First-principles data

transition-state theory on r²SCAN+rVV10 predicts that the etch step (*O)3Si(OH) + HCl(g) → (*O)3SiCl + H2O(g) (HCl replacing OH) on amorphous SiO2 with 1.4 free OH per nm² (at the Si that starts bonded to O at 1.62, O at 1.64, O at 1.64 and O at 1.66 Å, whose 1.62 Å bond breaks, 1.45 nm² cell) (remark: this method missed its lab check on barriers; one patch of a glass that a learned potential made; one site of one small amorphous model; other bonds change too; the surface is metastable, as it has a lower form) has a log10 reaction rate (s⁻¹ per free site, from gas, 1 Torr, 25 °C) of -12.1, a log10 reaction rate (s⁻¹ per free site, from gas, 1 Torr, 250 °C) of -6.1, a log10 reaction rate (s⁻¹ per free site, from gas, 1 Torr, 600 °C) of -2.8, a log₁₀[k(25 °C)/s⁻¹] for reaction from the adsorbed complex of -8.0, a log₁₀[k(250 °C)/s⁻¹] for reaction from the adsorbed complex of 0.4 and a log₁₀[k(600 °C)/s⁻¹] for reaction from the adsorbed complex of 4.9.